Simulation summary

r2SCAN meta-GGA gives the (001) surface of tetragonal FeNi2Rh (No. 123) (outermost layer FeRh, subsurface 2 Ni and, on the other side, outermost layer 2 Ni, subsurface FeRh) a surface energy averaged over both terminations of 2.52 J m-2 and a directionally averaged mean tensile surface stress f of 2.0 N/m.
r2SCAN meta-GGA gives the (011) surface of Sc3Ir4Al (Pmmm) (ending in ScIr over ScIr and IrAl and, on the other side, ending in ScIr over IrAl) a surface energy averaged over both terminations of 2.47 J m-2 and a directionally averaged mean tensile surface stress f of 3.3 N/m.
r2SCAN+rVV10 gives the (110) surface of AgAlTeS (I212121) (ending in AgAlTe2 over S and, on the other side, ending in S over AgAl) a surface energy averaged over both terminations of 0.51 J m-2 and a directionally averaged mean tensile surface stress f of 0.5 N/m.
r2SCAN meta-GGA predicts that the (11-20) surface of hexagonal Y3Mg3PdGa2 (No. 189) (outermost layer 2 Mg, subsurface PdGa2 and, on the other side, outermost layer Mg, subsurface 2 Y) has a surface energy averaged over both terminations of 1.19 J m-2 and a directionally averaged mean tensile surface stress f of 0.9 N/m.
r2SCAN+rVV10 gives the (100) surface of Th3P4-type La3Se4 (outermost layer half a layer of Se, subsurface La and, on the other side, outermost layer half a layer of Se, subsurface 2 La) a surface energy averaged over both terminations of 0.82 J m-2 and a directionally averaged mean tensile surface stress f of 0.5 N/m.
r2SCAN meta-GGA predicts that the (210) surface of tetragonal Ta3Ru5B2 (No. 127) (outermost layer 2 Ru (out of Ru2B2), subsurface Ta and, on the other side, outermost layer 2 B (out of Ru2B2), subsurface Ru) has a surface energy averaged over both terminations of 3.22 J m-2 and a directionally averaged mean tensile surface stress f of 1.4 N/m.
r2SCAN meta-GGA gives the (101) surface of tetragonal Cu2MnAlSe4 (No. 82) (outermost layer Se, subsurface Mn, Se and Al and, on the other side, outermost layer Cu, subsurface Se) a surface energy averaged over both terminations of 0.52 J m-2 and a directionally averaged mean tensile surface stress f of 0.1 N/m.
r2SCAN meta-GGA predicts that the (001) surface of Co5Ir (C2/m) (ending in Co over Co and Co and, on the other side, ending in Ir over Co) has a surface energy averaged over both terminations of 2.79 J m-2 and a directionally averaged mean tensile surface stress f of 3.4 N/m.
r2SCAN meta-GGA predicts that the (311) surface of cubic Ti7SiN8 (No. 225) (outermost layer 2 N (out of 3 N), subsurface 4 Ti and, on the other side, outermost layer N, subsurface N (out of 3 N) and Ti3Si) has a surface energy averaged over both terminations of 2.06 J m-2 and a directionally averaged mean tensile surface stress f of -0.2 N/m.
r2SCAN+U gives the (10-11) surface of trigonal Sr3NiNb2O9 (No. 164) (outermost layer half a layer of NiO2, subsurface SrO) a surface energy averaged over both terminations of 1.17 J m-2, an onset of empty surface states below the bulk CB edge of 0.85 eV and a directionally averaged mean tensile surface stress f of 0.1 N/m.
r2SCAN meta-GGA predicts that the (101) surface of α-V3S (outermost layer half a layer of S, subsurface V) has a surface energy averaged over both terminations of 2.08 J m-2 and a directionally averaged mean tensile surface stress f of 3.1 N/m.
r2SCAN meta-GGA predicts that the (10-14) surface of rhombohedral CaBi2PdO6 (No. 146) (outermost layer O, subsurface 2 O and, on the other side, outermost layer O, subsurface O, O and 2 Bi) has a surface energy averaged over both terminations of 0.86 J m-2, an onset of empty surface states below the bulk CB edge of 1.03 eV and a directionally averaged mean tensile surface stress f of 0.6 N/m.